Computed values

At the r2SCAN+rVV10 level, Al-doped polar orthorhombic HfO₂ (Pca2₁) with Al on 6.25% of cation sites and charge-compensating vacancies on 1.56% of O sites ((111) film with ε_xx = ε_yy = 0% in the film plane, one Hf₃₀Al₂O₆₃ SQS supercell, homogeneous reversal, former spacer layers carrying the polarization afterwards and former polar layers acting as spacers) (remark: this method missed its lab check; another path to the same state is lower; real films switch at far lower fields) shows an intrinsic coercive field from the maximum slope of the switching path, forward of 11.8 MV/cm and a homogeneous-switching coercive field from the path's steepest slope, backward of 9.7 MV/cm.

At the DFT (LDA) level, polar o-HfO₂ co-doped on the cation sublattice with Sc (6.25%) and Ta (6.25%) (stress-free boundary conditions, one quasirandom Hf₂₈Sc₂Ta₂O₆₄ simulation cell, whole-cell polarization switching that swaps polar and spacer layers) (remark: the same calculation in r2SCAN+rVV10 missed its lab check; real films switch at far lower fields) shows an intrinsic coercive field from the maximum slope of the switching path, forward of 21.0 MV/cm and a homogeneous-switching coercive field from the path's steepest slope, backward of 20.4 MV/cm.

According to DFT-PBEsol, Fe-doped polar orthorhombic HfO₂ (Pca2₁) with Fe on 12.5% of cation sites and charge-compensating vacancies on 3.12% of O sites (stress-free boundary conditions, one quasirandom Hf₂₈Fe₄O₆₂ simulation cell, whole-cell polarization switching that swaps polar and spacer layers) (remark: the same calculation in r2SCAN+rVV10 missed its lab check; an electronic state is unsure; another path to the same state is lower; real films switch at far lower fields) has an intrinsic coercive field from the maximum slope of the switching path, forward of 16.6 MV/cm and a homogeneous-switching coercive field from the path's steepest slope, backward of 14.7 MV/cm.

According to DFT (LDA), polar orthorhombic (Pca21) ZrO2 with Si on 6.25% of the cation sites ((001) film at -1% biaxial strain, one quasi-random Zr30Si2O64 cell, uniform polarization reversal with oxygen crossing the cation planes, through Pbcm) (remark: the same calculation in r2SCAN+rVV10 missed its lab check; real films switch at far lower fields) has an intrinsic coercive field from the maximum slope of the switching path, forward of 21.8 MV/cm and a homogeneous-switching coercive field from the path's steepest slope, backward of 19.2 MV/cm.